Calculations on anion dissociation (ReF6⁻ → ReF5⁻ + F, gas phase) with ωB97M-V//ωB97X-D3(BJ) (remark: not checked against measurements) yield a 0 K dissociation energy of 4.95 eV.
With ωB97M-V//ωB97X-D3(BJ), we obtain for the splitting of MoBr(CO)⁺ in vacuum into neutral MoBr and the CO cation (remark: not checked against measurements) a 0 K dissociation energy of 7.63 eV.
Calculations on formation of the F⁺ fragment ion from gaseous CH2FI⁺ by neutral loss of CH2I with ωB97M-V//ωB97X-D3(BJ) (remark: not checked against measurements) yield a 0 K dissociation energy of 12.42 eV.
With ωB97M-V//ωB97X-D3(BJ), we obtain for the gas-phase dissociation Al(SiMe3)Cl2⁻ → AlCl2⁻ + SiMe3 (remark: not checked against measurements) a 0 K dissociation energy of 1.64 eV.
Calculations on the gas-phase dissociation HfCl(NMe2)2⁺ → HfCl(NMe2)⁺ + NMe2 with ωB97M-V//ωB97X-D3(BJ) (remark: not checked against measurements) yield a 0 K dissociation energy of 4.47 eV.
With ωB97M-V//ωB97X-D3(BJ), we obtain for the gas-phase dissociation InMe(NEt2)⁺ → InMe + NEt2⁺ (rearranged) (remark: not checked against measurements) a 0 K dissociation energy of 0.45 eV.
Calculations on the gas-phase dissociation Nb(NtBu)H⁻ → NbH + NtBu⁻ with ωB97M-V//ωB97X-D3(BJ) (remark: not checked against measurements; unsure, as CCSD(T) disagrees; a ground state's spin is unsure) yield a 0 K dissociation energy of 5.80 eV.
Calculations on the gas-phase dissociation GaMe(SMe)⁺ → Ga(SMe) + CH3⁺ with ωB97M-V//ωB97X-D3(BJ) (remark: not checked against measurements) yield a 0 K dissociation energy of 4.52 eV.
Calculations on the gas-phase dissociation AlMe3(PMe3)⁺ → AlMe3⁺ + PMe3 with ωB97M-V//ωB97X-D3(BJ) (remark: not checked against measurements) yield a 0 K dissociation energy of 2.03 eV.
With ωB97M-V//ωB97X-D3(BJ), we obtain for the gas-phase dissociation Zr(SiH3)(OMe)3⁺ → Zr(OMe)3⁺ + SiH3 (remark: not checked against measurements) a 0 K dissociation energy of 0.79 eV.
Calculations on the gas-phase dissociation InH(OH)2⁺ (rearranged) → InH(OH)⁺ + OH with ωB97M-V//ωB97X-D3(BJ) (remark: not checked against measurements) yield a 0 K dissociation energy of 3.37 eV.
With ωB97M-V//ωB97X-D3(BJ), we obtain for gas-phase bond cleavage in RuHCl⁻ yielding RuCl + H⁻ (remark: not checked against measurements) a 0 K dissociation energy of 3.84 eV.
With ωB97M-V//ωB97X-D3(BJ), we obtain for the gas-phase dissociation SiH2(NHtBu)⁺ → SiH2 + NHtBu⁺ (rearranged) (remark: not checked against measurements) a 0 K dissociation energy of 1.92 eV.
With ωB97M-V//ωB97X-D3(BJ), we obtain for the gas-phase dissociation IrCp(CO)(PF3)⁻ → Ir(CO)(PF3) + Cp⁻ (remark: not checked against measurements) a 0 K dissociation energy of 2.79 eV.
With ωB97M-V//ωB97X-D3(BJ), we obtain for the gas-phase dissociation As(OEt)⁻ → As + OEt⁻ (remark: not checked against measurements) a 0 K dissociation energy of 2.02 eV.
With ωB97M-V//ωB97X-D3(BJ), we obtain for the gas-phase dissociation IrO2Cl⁻ → IrOCl + O⁻ (remark: not checked against measurements; unsure, as CCSD(T) disagrees) a 0 K dissociation energy of 5.86 eV.